Calculated properties

Hf2S [P6_3/mmc, #194] (under biaxial strain of +0.75% in the (11-20) plane) was studied in GGA-PBE, where its calculated energy gap equals 0.00 eV.
Sr2GaMnO5F [Pmmm] (+4.5% shear strain between [100] and [001]) was studied in GGA-PBE (remark: not the ground state), where its calculated energy gap equals 0.00 eV.